Computed values

DFT (r2SCAN) run on Li8Hg2In [R-3m] finished: reflectance at a wavelength of 450 nm = 34 %, reflectance at a wavelength of 550 nm = 86 %, reflectance at a wavelength of 633 nm = 87 %, reflectance at a wavelength of 650 nm = 87 %
DFT (r2SCAN) run on BiSc4AsTe2 [#10] finished: unscreened free-carrier plasma energy ħω_p = 3.28 eV, smallest eigenvalue of the unscreened plasma frequency tensor = 2.81 eV, energy of the lowest plasmon mode = 16.38 eV, total solar absorptance of an opaque surface = 61 %, VLT (10 nm film) = 43 %, hyperbolic spectral bandwidth Δ(ħω) = 0.00 eV
r²SCAN+U run on NbV3(PO4)6 [P1] finished: stiffness matrix element C44 = 51.5 GPa, stiffness matrix element C55 = 47.9 GPa, stiffness matrix element C66 = 59.4 GPa, stiffness matrix element C14 = -15.2 GPa, stiffness matrix element C15 = -9.9 GPa, stiffness matrix element C16 = -2.6 GPa
r²SCAN+U run on BaMoB2O6 [#2] finished: conduction-band effective mass at 3° from the a axis = 1.2 m0, electron effective mass m* along a direction tilted 28° from the reciprocal axis b* = 13 m0, electron effective mass in a direction tilted 13 degrees from the perpendicular to the ab plane = 33 m0